First-principles data

With PET-OMAD-S (machine-learned potential), we obtain for BaSb2O6 (P4/mmm) (+1% biaxial strain in the (001) plane) a strain energy of 2.672 meV/atom and a mean in-plane stress σ_∥ (positive = tensile) of 2.940 GPa.

Calculations on In2SnTe (I-42d) with PET-OMAD-S (machine-learned potential) yield an atomic volume of 35.7 Å³/atom.

With DFT-PBEsol, we obtain for CsRbSn2O3 (C2) (on the lattice of CsKSn2O3) (remark: doubtful) a static dielectric constant ε_0 of 9.2.

With PET-OMAD-S (machine-learned potential), we obtain for Ga5As4Sb (R3m) a ΔE_f of -0.26 eV/atom.

Calculations on Sc2TiB6 (P6/mmm) with DFT-r2SCAN yield a 300 K lattice-scattering resistivity in the basal plane of 9.972 μΩ-cm, a phonon contribution to the c-axis resistivity at 300 K of 14.27 μΩ-cm, an EPC constant λ of 0.322 and an electron mean free path at 300 K of 12.04 nm.

Calculations on ordered Ba0.5Sr0.5CuP (P-3m1) with PET-OMAD-S (machine-learned potential) yield a lowest zone-centre optic mode frequency (negative when imaginary) of 82.68 cm-1.

With DFT-HSE06, we obtain for CaMgSn2O6 (R3) a calculated band gap of 4.47 eV.

Calculations on HgZnSSe (P3m1) (+2% biaxial strain in the (0001) plane) with DFT-r2SCAN yield an out-of-plane strain normal to (0001) of -1.371 %.

With DFT-PBEsol, we obtain for Be3Mg5S6Se2 (P3m1) a bulk modulus of 64 GPa.

With DFT-PBEsol, we obtain for TaTiWMo (F-43m) a room-temperature resistivity of 11.6 μΩ-cm.

Calculations on chalcopyrite AgAlS2 (I-42d) (at 0.5 GPa) with DFT-PBEsol (remark: without LO-TO splitting) yield an ω_max(Γ) of 439 cm-1.

Calculations on InZrAg (P63/mmc) with PET-MAD-S 1.6 (machine-learned potential) yield an elastic tensor component C44 of 41.25 GPa, a Poisson's ratio (Hill) of 0.291, an isotropic aggregate V_P of 4.229 km/s, a polycrystalline transverse sound velocity of 2.294 km/s and an elastic Debye temperature θ_D of 279.5 K.